Simulation summary

rev-vdW-DF2 gives an ordered monolayer of the phosphonic acid C12H27O3P (R-PO(OH)2 → RPO3H* + ½ H2, R = dodecyl) on Pt(111) (clean surface) (Γ = 3.75 molecules nm⁻², 1/cell) (remark: this kind of calculation missed its lab check; such tilts were far too large) a tilt of the tails from the surface normal of 50 degrees. rev-vdW-DF2 predicts that an ordered monolayer of the thiol C4H10S (R-SH → RS* + ½ H2, R = butyl) on Al(111) (clean surface) (Γ = 3.63 molecules nm⁻², 1/cell) (remark: this kind of calculation missed its lab check; such tilts were far too large) has a tilt of the tails from the surface normal of 53 degrees. rev-vdW-DF2 predicts that an ordered monolayer of the phosphonic acid C4H11O3P (R-PO(OH)2 → RPO3H* + ½ H2, R = butyl) on bare WC(0001), ending in W (Γ = 4.55 molecules nm⁻², 1/cell) (remark: this kind of calculation missed its lab check; such tilts were far too large) has a tilt of the tails from the surface normal of 37 degrees. rev-vdW-DF2 predicts that an ordered monolayer of the carboxylic acid C9H18O2 (R-COOH → RCOO* + ½ H2, R = octyl) on Cu(110) (clean surface) (Γ = 5.58 molecules nm⁻², 1/cell) (remark: this kind of calculation missed its lab check; such tilts were far too large) has a tilt of the tails from the surface normal of 24 degrees. rev-vdW-DF2 predicts that an ordered monolayer of the amine C10H6F17N (R-NH2 → RNH2*, R = 1H,1H,2H,2H-perfluorodecyl) on bare CoSi2(111), ending in a Si-Co-Si trilayer (Γ = 2.73 molecules nm⁻², 1/cell) (remark: this kind of calculation missed its lab check; such tilts were far too large) has a tilt of the tails from the surface normal of 47 degrees. rev-vdW-DF2 gives an ordered monolayer of the sulfonic acid C10H5F17O3S (R-SO3H → RSO3* + H*, R = 1H,1H,2H,2H-perfluorodecyl, H* on a surface anion) on bare wurtzite ZnO(10-10) (1.99 molecules per nm², 1 per cell) (remark: this kind of calculation missed its lab check; such tilts were far too large) a tilt of the tails from the surface normal of 58 degrees. rev-vdW-DF2 predicts that an ordered monolayer of the phosphonic acid C7H9O3P (R-PO(OH)2 → RPO3H* + H*, R = benzyl, H* on a surface anion) on uncoated rutile-phase SnO₂(110) (Γ = 2.33 molecules nm⁻², 1/cell) (remark: this kind of calculation missed its lab check; sensitive to the slab's thickness; such tilts were far too large; protons moved, so the layer isn't quite the equation's product) has a tilt of the tails from the surface normal of 61 degrees. rev-vdW-DF2 gives an ordered monolayer of the carboxylic acid C19H38O2 (R-COOH → RCOO* + ½ H2, R = octadecyl) on Re(0001) (clean surface) (Γ = 3.81 molecules nm⁻², 1/cell) (remark: this kind of calculation missed its lab check; such tilts were far too large) a tilt of the tails from the surface normal of 48 degrees. rev-vdW-DF2 predicts that an ordered monolayer of the alkyne C20H38 (R-C≡CH → RCC* + ½ H2, R = octadecyl) on Co(0001) (clean surface) (Γ = 3.81 molecules nm⁻², 1/cell) (remark: this kind of calculation missed its lab check; such tilts were far too large) has a tilt of the tails from the surface normal of 47 degrees. rev-vdW-DF2 gives an ordered monolayer of the thiol C6HF5S (R-SH → RS* + ½ H2, R = pentafluorophenyl) on adsorbate-free NiAl(110) (Γ = 2.89 molecules nm⁻², 1/cell) (remark: this kind of calculation missed its lab check; such tilts were far too large) a tilt of the tails from the surface normal of 42 degrees. rev-vdW-DF2 gives an ordered monolayer of the carboxylic acid C7H5F9O2 (R-COOH → RCOO* + ½ H2, R = 1H,1H,2H,2H-perfluorohexyl) on Ni(111) (clean surface) (Γ = 2.75 molecules nm⁻², 1/cell) (remark: this kind of calculation missed its lab check; such tilts were far too large) a tilt of the tails from the surface normal of 54 degrees. rev-vdW-DF2 predicts that an ordered monolayer of the alkyne C20H38 (C-H* + R-C≡CH → C-CH=CHR*, R = octadecyl) on H-covered diamond(111) with one H per top C site (Γ = 4.56 molecules nm⁻², 1/cell) (remark: this kind of calculation missed its lab check; such tilts were far too large) has a tilt of the tails from the surface normal of 39 degrees. rev-vdW-DF2 gives an ordered monolayer of the thiol C4H10S (R-SH → RS* + ½ H2, R = butyl) on bare Pd(111) (3.81 molecules per nm², 1 per cell) (remark: this kind of calculation missed its lab check; r2SCAN+rVV10's magnetism here may be an artefact; such tilts were far too large) a tilt of the tails from the surface normal of 53 degrees. rev-vdW-DF2 gives an ordered monolayer of the amine C10H6F17N (R-NH2 → RNH2*, R = 1H,1H,2H,2H-perfluorodecyl) on Ag(111) (clean surface) (Γ = 3.47 molecules nm⁻², 1/cell) (remark: this kind of calculation missed its lab check; such tilts were far too large) a tilt of the tails from the surface normal of 33 degrees. rev-vdW-DF2 gives an ordered monolayer of the phosphonic acid C10H6F17O3P (R-PO(OH)2 → RPO3H* + H*, R = 1H,1H,2H,2H-perfluorodecyl, H* on a surface anion) on bare rutile GeO2(110) (2.8 molecules per nm², 1 per cell) (remark: this kind of calculation missed its lab check; sensitive to the slab's thickness; such tilts were far too large) a tilt of the tails from the surface normal of 43 degrees. rev-vdW-DF2 predicts that an ordered monolayer of the carboxylic acid C12H25NO2 (R-COOH → RCOO* + ½ H2, R = 11-aminoundecyl) on bare Ru(0001) (3.97 molecules per nm², 1 per cell) (remark: this kind of calculation missed its lab check; such tilts were far too large) has a tilt of the tails from the surface normal of 46 degrees. rev-vdW-DF2 gives an ordered monolayer of the thiol C6HF5S (R-SH → RS* + ½ H2, R = pentafluorophenyl) on bare TiN(100) (2.8 molecules per nm², 1 per cell) (remark: this kind of calculation missed its lab check; such tilts were far too large) a tilt of the tails from the surface normal of 48 degrees. rev-vdW-DF2 gives an ordered monolayer of the amine C4H11N (R-NH2 → RNH2*, R = butyl) on Rh(111) (clean surface) (Γ = 5.36 molecules nm⁻², 1/cell) (remark: this kind of calculation missed its lab check; such tilts were far too large) a tilt of the tails from the surface normal of 5 degrees. rev-vdW-DF2 predicts that an ordered monolayer of the alcohol C10H5F17O (R-OH → RO* + H*, R = 1H,1H,2H,2H-perfluorodecyl, H* on a surface anion) on uncoated beta-Ga₂O₃(010) (Γ = 1.46 molecules nm⁻², 1/cell) (remark: this kind of calculation missed its lab check; such tilts were far too large; includes a rearrangement of the surface) has a tilt of the tails from the surface normal of 76 degrees. rev-vdW-DF2 predicts that an ordered monolayer of the amine C8H19N (R-NH2 → RNH2*, R = octyl) on Ti(0001) (clean surface) (Γ = 4.49 molecules nm⁻², 1/cell) (remark: this kind of calculation missed its lab check; r2SCAN+rVV10's magnetism here may be an artefact; such tilts were far too large; without spin, though the layer may be magnetic) has a tilt of the tails from the surface normal of 37 degrees. rev-vdW-DF2 gives an ordered monolayer of the silanetriol C11H27NO3Si (O-H* + R-Si(OH)3 → O-Si(OH)2R* + H2O, R = 11-aminoundecyl) on (0001)-oriented alpha-quartz SiO₂ substrate with 9.7 geminal surface hydroxyls per nm² (Γ = 4.87 molecules nm⁻², 1/cell) (remark: this kind of calculation missed its lab check; such tilts were far too large; the silanes aren't cross-linked; includes a rearrangement of the surface) a tilt of the tails from the surface normal of 37 degrees.